DFT results

ordered AlAs0.8Sb0.2 (space group I-4), +2.25% [001] uniaxial strain; DFT (r2SCAN); computed band gap 1.60 eV
IrAgPtNiAl4 (space group Pmmm); DFT-LDA; volume 13.5 Å³/atom
MgNi2 (space group Pnma); PET-OMat-S (machine-learned potential) (remark: without LO-TO splitting); top optical phonon 353 cm-1
In2B3As3Sb2 (space group Imm2); SG4; density of states within about 0.2 eV of the Fermi level 0.421 states/eV per atom
AgBiSe2 (space group R3m); DFT (PBEsol); computed smallest direct gap 1.162 eV
VMn2Si (space group P4/mmm), (001) biaxial strain, ε_∥ = +3%, ε_⊥ = 0; DFT (r2SCAN) (remark: doubtful); net moment 0.88 μB/atom
Fe2ZnSi (space group P4/mmm), +4.5% [001] uniaxial strain; DFT (PBEsol); orbital moment of the most magnetic element 0.032 μB; energy relative to the unstrained cell 10.04 meV/atom; uniaxial stress, positive in tension 6.130 GPa
HP1-SiS2 (space group P21/c), +1.2% shear strain between [010] and [100]; evGW0@r²SCAN; computed smallest direct gap 5.403 eV
Zr4SnC2Se (space group P-6m2), -2.25% biaxial strain in the (0001) plane, other dimensions held; DFT-LDA; density of states within about 0.2 eV of the Fermi level 0.329 states/eV per atom
CaO (space group Pm-3m); mTASK; computed band gap 4.64 eV; vs experimental value: CaO (rocksalt, Fm-3m): band gap 6.9 eV
Mg6Ir2Ag (space group P-3m1); DFT-LDA; computed band gap 0.00 eV
Cs2H2SSe (space group P-1), ordered, space group P-1, 100% unlike pairs; PET-OMAD-S (machine-learned potential); shear modulus (Hill average) 4.77 GPa; Young's modulus (Hill average) 12.45 GPa; highest zone-centre vibration of the computed cell 2552 cm⁻¹; energy relative to the P1 order -0.696 meV/atom; Poisson's ratio (Hill average) 0.305; longitudinal speed of sound in a polycrystal 2.235 km/s